Crystal	Space group	Method	Formation energy [eV/atom]
As2Bi3Ca3PS2Se	P1, No. 1	PBEsol	-0.9
ScIBr	P21/m	rVV10	-1.6